First-principles data

Q: What does SevenNet-l3i5 (machine-learned potential) give for the point defect V_In^{0} in MnAgIn2Se4 (space group No. 121) (32-atom supercell, referenced to the pure elements)?
A: The E_f is 0.52 eV.

Q: What does r2SCAN+SOC give for the point defect V_Zr^{0} (8-fold site) in Zr3AgZn2 (space group No. 123) (24-atom supercell, referenced to the pure elements) (remark: doubtful: it includes the strain energy of another functional's geometry)?
A: The E_f is 1.99 eV.

Task: estimate the HSE06 result for a neutral W vacancy (next to 8 W) in NbW4Mo (space group P3m1) (36-atom cell, from the pure elements) (remark: doubtful: it includes the strain energy of another functional's geometry).
Answer: E_f 5.07 eV

Task: estimate the r2SCAN result for a neutral C interstitial in Ni3C (space group P6322) (24-atom cell, Ni-rich).
Answer: E_f 0.71 eV